Computed values

La3Cu2AmO8 (P4mm) was studied in r²SCAN+U, where its states at Fermi level with spin-orbit coupling equals 0.38 per eV per atom.
Within r2SCAN, Ca3Ag3Zn (C2/m) is found to have an electrons per atom (filled shells, Ag 4d) of 9.9, a band centre from the Fermi level (filled shells, Ag 4d) of -5.15 eV, an electrons per atom (filled shells, Zn 3d) of 10 and a band centre from the Fermi level (filled shells, Zn 3d) of -7.55 eV.
Within r²SCAN+U, CuNiCrO4 (Imma) is found to have an elastic constant (C44) of 73.5 GPa, an elastic constant (C55) of 76.1 GPa and an elastic constant (C66) of 40.1 GPa.
TiNb2Mo (Immm) was studied in r2SCAN, where its elastic constant (C11) equals 273 GPa, its elastic constant (C12) equals 124 GPa, its elastic constant (C13) equals 126 GPa, its elastic constant (C22) equals 230 GPa, its elastic constant (C23) equals 148 GPa and its elastic constant (C33) equals 258 GPa.
Within r²SCAN+U shifted to the HSE06 gap, NaUO2Br2 (Amm2) is found to have a refractive index at 589 nm (along a) of 1.86, a refractive index at 589 nm (along b) of 1.86 and a refractive index at 589 nm (along c) of 1.85.
C17H15CuNO4 (P-1) was studied in r²SCAN+rVV10, where its electron density of states mass equals 19 m_e, its effective density of conduction states at 300 K equals 2e+21 per cm³, its distance to the next conduction band of its spin equals 1.08 eV, its hole density of states mass equals 19 m_e, its effective density of valence states at 300 K equals 2.1e+21 per cm³ and its distance to the next valence band of its spin equals 0.43 eV.
MgRhB (P6222) was studied in r2SCAN, where its shear modulus equals 82.4 GPa, its Young's modulus equals 213 GPa, its Poisson ratio equals 0.29, its density equals 6.16 g/cm³, its hydrostatic bulk modulus equals 171 GPa and its universal anisotropy index equals 0.37.
Ba8Ag3Au2 (Cmmm) was studied in r2SCAN, where its net spin moment (with spin-orbit coupling) equals 0.06 μB per formula unit.
Within r²SCAN + spin-orbit coupling, Ba3CeS7 (Imm2) is found to have a valence spin splitting of 0.00 meV and a conduction spin splitting of 88 meV.
ZnIn2TiO6 (R3) was studied in r²SCAN shifted to the HSE06 gap, where its onset of direct absorption at 1 per μm equals 4.21 eV, its computed onset above band gap equals 0.21 eV, its onset of direct absorption at 10 per μm equals 4.72 eV, its direct absorption at 589 nm equals 0.00 per μm and its efficiency of an ideal solar cell 0.5 μm thick by direct absorption equals 0.0 %.
Within r2SCAN, Ca2UN3 (Immm) is found to have an electron mass (along a) of 1.1 m_e, an electron mass (along b) of 1.2 m_e and an electron mass (along c) of 2.1 m_e.
Within r2SCAN, Li5OsO6 (C2/m) is found to have a net magnetic moment of 0.00 μB per atom.